DFT results

At the DFT-r2SCAN level, the (001) facet of YCuSb2 (P4/nmm) (terminated by 2 Sb over Y and, on the other side, terminated by Y over Sb) shows an avg. surface energy γs of 0.93 J/m² and a mean direction-averaged surface stress (tensile positive) of -0.1 N/m.
At the DFT-r2SCAN level, the (101) surface of MgFeIr4Ga2 (P4/mmm) (ending in 2 Ir over 2 Ga and, on the other side, ending in MgFe over 2 Ir) shows an avg. surface energy γs of 2.53 J/m² and a mean direction-averaged surface stress (tensile positive) of 2.8 N/m.
According to DFT-r2SCAN, the (110) facet of LaFe2Al8 (Pbam) (terminated by 2 Al (out of 3 Al) over Al and, on the other side, terminated by Al over Al (out of 3 Al) and Al) has an avg. surface energy γs of 1.57 J/m² and a mean direction-averaged surface stress (tensile positive) of 1.1 N/m.
According to DFT-r2SCAN, the (10-10) facet of IrGe4 (P3121) (terminated by Ge over Ir and, on the other side, terminated by Ge over Ge and IrGe2) has an avg. surface energy γs of 1.10 J/m² and a mean direction-averaged surface stress (tensile positive) of 1.1 N/m.
At the DFT-r2SCAN level, the (111) facet of MnCo (Pm-3m) (terminated by Co over Mn and, on the other side, terminated by Mn over Co) shows an avg. surface energy γs of 2.72 J/m² and a mean direction-averaged surface stress (tensile positive) of -1.4 N/m.
At the DFT-r2SCAN level, the (10-12) facet of YAuSn (P63mc) (terminated by Au over Sn and, on the other side, terminated by Sn over Y2Au) shows an avg. surface energy γs of 1.08 J/m² and a mean direction-averaged surface stress (tensile positive) of 1.3 N/m.
According to DFT-r2SCAN, the (001) facet of LaAuAl3 (I4mm) (terminated by half a plane of La over Al and, on the other side, terminated by half a plane of La over Au) has an avg. surface energy γs of 1.63 J/m² and a mean direction-averaged surface stress (tensile positive) of 0.7 N/m.
At the DFT-r2SCAN level, the (110) facet of Sr2Co2O5 (Cc) (terminated by half a plane of Co over SrO, O and O) shows an avg. surface energy γs of 0.91 J/m² and a mean direction-averaged surface stress (tensile positive) of 0.0 N/m.
At the DFT-r2SCAN level, the (001) surface of Fe2Al3Si3 (P21/c) (ending in half a plane of Si over Si and, on the other side, ending in half a plane of Si over 2 Al) shows an avg. surface energy γs of 1.84 J/m² and a mean direction-averaged surface stress (tensile positive) of 2.0 N/m.
At the DFT-r2SCAN level, the (010) surface of Sc7Pd2Se2 (Imm2) (ending in ScSe2 over Sc and, on the other side, ending in Sc over Sc and Sc) shows an avg. surface energy γs of 1.06 J/m² and a mean direction-averaged surface stress (tensile positive) of 0.7 N/m.
At the DFT-r2SCAN level, the (101) facet of HoNi2B2C (I4/mmm) (terminated by Ni over B and, on the other side, terminated by Ho over Ni) shows an avg. surface energy γs of 2.44 J/m² and a mean direction-averaged surface stress (tensile positive) of 0.9 N/m.
According to r2SCAN+rVV10, the (101) facet of chalcopyrite ZnGeSb2 (I-42d) (terminated by half a plane of Sb over Zn, Sb and Ge) has an avg. surface energy γs of 0.73 J/m², an energy of the lowest unoccupied surface state below the CBM of 0.22 eV and a mean direction-averaged surface stress (tensile positive) of 1.3 N/m.
At the r2SCAN+rVV10 level, the (0001) facet of antarcticite (CaCl2·6H2O) (terminated by 3 H over 3 O and, on the other side, terminated by Cl over 3 H) shows an avg. surface energy γs of 0.34 J/m², an occupied surface-state energy referenced to the valence band top of 1.22 eV and a mean direction-averaged surface stress (tensile positive) of 0.2 N/m.
At the r2SCAN+rVV10 level, the (0001) facet of Sr2ZnAl (R3m) (terminated by Sr over ZnAl) shows an avg. surface energy γs of 0.30 J/m², a cleavage energy Ecl of 38.0 meV/Å^2 and a mean direction-averaged surface stress (tensile positive) of -0.4 N/m.
At the DFT-r2SCAN level, the (0001) facet of CaSc3Rh4 (R-3m) (terminated by Rh over Sc and Rh and, on the other side, terminated by Ca over Rh) shows an avg. surface energy γs of 1.34 J/m² and a mean direction-averaged surface stress (tensile positive) of 2.4 N/m.
According to DFT-r2SCAN, the (101) facet of YRhIr (Imma) (terminated by half a plane of Y over Ir and, on the other side, terminated by half a plane of Y over Rh2Ir) has an avg. surface energy γs of 2.09 J/m² and a mean direction-averaged surface stress (tensile positive) of 2.1 N/m.
At the r2SCAN+rVV10 level, the (10-11) surface of CdAlBiTe (R3m) (ending in Te over Al and, on the other side, ending in Cd over Bi) shows an avg. surface energy γs of 0.63 J/m² and a mean direction-averaged surface stress (tensile positive) of 0.3 N/m.
At the r2SCAN+rVV10 level, the (40-1) facet of Bi3S4 (C2/m) (terminated by Bi over S and, on the other side, terminated by S over Bi) shows an avg. surface energy γs of 0.15 J/m² and a mean direction-averaged surface stress (tensile positive) of 0.6 N/m.
At the r2SCAN+rVV10 level, the (001) facet of ZnMnAl4Se8 (P-4) (terminated by half a plane of Al over 2 Se and MnAl and, on the other side, terminated by half a plane of Al over 2 Se and ZnAl) shows an avg. surface energy γs of 0.89 J/m², an occupied surface-state energy referenced to the valence band top of 1.62 eV, an energy of the lowest unoccupied surface state below the CBM of 0.30 eV and a mean direction-averaged surface stress (tensile positive) of -0.3 N/m.
According to DFT-r2SCAN, the (100) surface of TiVN2 (P4/mmm) (ending in TiN over VN and, on the other side, ending in VN over TiN) has an avg. surface energy γs of 2.94 J/m² and a mean direction-averaged surface stress (tensile positive) of 2.2 N/m.
At the DFT-r2SCAN level, the (100) surface of Sc4Co7Ge6 (Im-3m) (ending in Sc4Co2 over Ge and, on the other side, ending in Ge over Co5Ge4) shows an avg. surface energy γs of 2.08 J/m² and a mean direction-averaged surface stress (tensile positive) of 1.4 N/m.
According to DFT-r2SCAN, the (001) surface of Mg4NiPt3 (I4/mmm) (ending in NiPt over 2 Mg and, on the other side, ending in 2 Mg over 2 Pt) has an avg. surface energy γs of 1.85 J/m² and a mean direction-averaged surface stress (tensile positive) of 0.6 N/m.
According to DFT-r2SCAN, the (001) facet of KCuNpS3 (Cmcm) (terminated by KCuS over S and, on the other side, terminated by S over Np) has an avg. surface energy γs of 0.65 J/m², an energy of the lowest unoccupied surface state below the CBM of 0.13 eV and a mean direction-averaged surface stress (tensile positive) of -0.2 N/m.
According to DFT-r2SCAN, the (001) facet of Cu3Co(PO4)4 (Pm) (terminated by O over P and O) (remark: The work function lies outside the usual range, so it may be wrong) has an avg. surface energy γs of 0.75 J/m² and a mean direction-averaged surface stress (tensile positive) of 1.2 N/m.